[r²SCAN] Mn2SrB2O7 [R32]: largest spin moment on one atom = 3.820 μB
[PET-OMAD-S (machine-learned potential)] tantalum(IV) sulfide, two-dimensional structure, +1.2% in-plane biaxial strain: lowest optical phonon at the zone centre (negative if imaginary) = 229.6 cm⁻¹